Calculated properties

crystal; system; method; remark; O-H stretching mode frequency (harmonic) [cm-1]; r(O–H) [angstrom]; Q_B(H) [e]
hydrogen interstitial (H_i) in amorphous In-Nb oxide with In:Nb = 5:1; charge -1, as a hydroxyl whose O is bonded to In at 2.18 Å, In at 2.25 Å, In at 2.46 Å, with the next O 1.79 Å from H; r2SCAN; "a learned potential made the glass; this method's wavenumbers just missed their lab check"; 3425; 0.981; 0.59
interstitial H in amorphous In-Mg oxide (In:Mg = 5:1); charge -1, as a hydroxyl whose O is bonded to In at 2.23 Å, In at 2.24 Å, In at 2.38 Å, with the next O 1.64 Å from H; r2SCAN; "a learned potential made the glass; this method's wavenumbers just missed their lab check"; 2857; 1.007; 0.61
interstitial H in amorphous In-Sn oxide (In:Sn = 5:1); charge +1, as a hydroxyl whose O is bonded to Sn at 2.08 Å, In at 2.18 Å, In at 2.64 Å, with the next O 1.64 Å from H; r2SCAN; "a learned potential made the glass; this method's wavenumbers just missed their lab check"; 3003; 0.999; 0.60
H_i defect in amorphous Ga-Sn-Zn oxide, cation ratio Ga:Sn:Zn = 1:2:4; charge -1, as a hydroxyl whose O is bonded to Zn at 2.01 Å, Zn at 2.04 Å, Sn at 2.24 Å, with the next O 1.69 Å from H; r2SCAN; "a learned potential made the glass; this method's wavenumbers just missed their lab check"; 3232; 0.988; 0.61